Computed values

1. C14 Laves phase TiFe2 [P63/mmc], +3% uniaxial strain along [11-20]: WC magnetization M 0.4 μB/atom
2. BaSrMn2O6 [P4/mmm], on the lattice of BaSrTa2O6: PBE magnetization M 0.7 μB/atom
3. VTiSi [F-43m]: r2SCAN magnetization M 1.4 μB/atom
4. CuCoSe2 [P3m1]: LDA (remark: not the ground state) magnetization M 0.3 μB/atom
5. LiMn2PbF9 [C2/c]: PBE+U magnetization M 0.6 μB/atom
6. Mn2CoNi [Pmmm], at 8 GPa: PW91 magnetization M 0.0 μB/atom
7. CoCu [P-6m2], -0.8% biaxial strain in the (11-20) plane: WC magnetization M 0.8 μB/atom
8. manganese arsenide [P63/mmc], started as P63/mmc: PBEsol magnetization M 1.2 μB/atom; vs experiment: saturation moment per atom = 1.7 μB (NiAs type, 0 K)
9. Ge2Fe2O5 [P-3m1]: LDA magnetization M 0.8 μB/atom
10. L21 VCo2Sn: LDA magnetization M 0.6 μB/atom; vs experiment: saturation moment per atom = 0.302 μB (L2_1 Heusler)
11. manganese aluminum [Pm-3m]: PBE magnetization M 1.0 μB/atom
12. Ba3Fe2Si4O14 [C2]: PBE+U magnetization M 0.0 μB/atom
13. LiVO2 [I41/amd]: LDA magnetization M 0.0 μB/atom
14. NiS [P42/mmc], on the lattice of PtS: PBEsol magnetization M 0.0 μB/atom
15. Bi2RuFeO6 [C2/m]: PBE magnetization M 0.5 μB/atom
16. MnNi2V2O8 [Cmce]: PBE+U magnetization M 0.7 μB/atom
17. CrTiNbN3 [P-3m1]: WC magnetization M 0.3 μB/atom
18. CuAuO2 [R-3m], at 8 GPa: PBEsol (remark: doubtful: the run may have ended in a false, metastable or unconverged electronic or spin state) magnetization M 0.0 μB/atom
19. ilmenite-type manganese metagermanate [R-3], +2.4% biaxial strain in the (0001) plane: PBE magnetization M 0.0 μB/atom
20. Mn2SSe [P4mm], +1.5% biaxial strain in the (001) plane, other dimensions held: LDA magnetization M 0.0 μB/atom
21. MnFe2Ni9 [P-3m1]: WC magnetization M 1.2 μB/atom
22. manganese(II) telluride [Cmcm]: MS2 magnetization M 0.0 μB/atom
23. alpha-quartz-type iron(III) phosphate [P3121]: HSE06 (remark: not the ground state) magnetization M 0.8 μB/atom
24. VSi3C4 [P3m1]: r2SCAN magnetization M 0.1 μB/atom